- Cu4Ni (I4/m): GGA-PBEsol mean atomic volume 11.1 Å^3/atom
- Ti2InN MAX phase (10-10) surface, film thickness 7.9 Å: HSE (remark: doubtful: it includes the strain energy of another functional's geometry) specific surface energy 2.32 J/m^2
- MgTi (P4/nmm), Zn_Mg, substitution level 1/18: HSE12s DOS near EF (about ±0.4 eV) 0.476 states/eV per atom
- Ti3Co2 (110) surface (P4/mmm), film thickness 6.2 Å: r²SCAN+rVV10 (remark: doubtful) DOS near EF (about ±0.2 eV) 0.684 states/eV per atom, spin polarization near the Fermi level -2.83 %, maximum local spin moment 1.351 μ_B
- AgZn2BO4 (100) surface (I-42m), film thickness 7.1 Å: HSE03 IP 7.21 eV
- Pd3Sn (100) surface (I4/mmm), film thickness 6.1 Å: HSE (remark: doubtful: it includes the strain energy of another functional's geometry) specific surface energy 1.34 J/m^2
- Pt7Ag5 (P2/m), (100) surface, 5.9 Å film: r²SCAN average nearest-neighbour interatomic distance 2.726 Å, extent of the slab's atomic coordinates along the surface normal 4.299 Å, minimum atomic pair distance r_min 2.668 Å
- ThSe, (110) film, about 10 Å thick, with La for the outermost Th: GGA-PBEsol DOS near EF (about ±0.2 eV) 0.737 states/eV per atom
- Co5Cu2 (C2/m): GGA-PBEsol mean atomic volume 10.7 Å^3/atom
- IrIn5 (I4/mcm), neutral Ir vacancy, 24-atom cell: GGA-PBEsol DOS near EF (about ±0.4 eV) 0.379 states/eV per atom
- ScPd4Ga2Al (10-10) surface (R-3m), film thickness 5.1 Å: r²SCAN work function Φ 4.21 eV
- γ-Ba4Ta2O9 (P6_3/m), Ca_Ta, substitution level 1/4: WC net spin magnetic moment per cell 3 μ_B, maximum local spin moment 0.872 μ_B